Simulation summary

SrLaPt in Pmmn by DFT-r2SCAN => total magnetic moment per atom 0.00 Bohr magnetons per atom
Fe14InSi in P4/mmm, tetragonal by DFT-r2SCAN => total magnetic moment per atom 2.34 Bohr magnetons per atom
SrAg4Al6 in P-6m2, hexagonal by DFT-r2SCAN => total magnetic moment per atom 0.00 Bohr magnetons per atom
Li2Mo3S4 in P1, triclinic by DFT-r2SCAN => total magnetic moment per atom 0.00 Bohr magnetons per atom
Ag8Cd3HfGe4Te12Se4 in Cm by r2SCAN+rVV10 => total magnetic moment per atom 0.00 Bohr magnetons per atom
Co2MnSe4 in C2/m, monoclinic by r2SCAN+rVV10 => total magnetic moment per atom 0.71 Bohr magnetons per atom
Ti3PN in Cmcm, orthorhombic by DFT-r2SCAN => total magnetic moment per atom 0.00 Bohr magnetons per atom
BaLa4Ti4O15 in P3c1, trigonal by DFT-r2SCAN => total magnetic moment per atom 0.00 Bohr magnetons per atom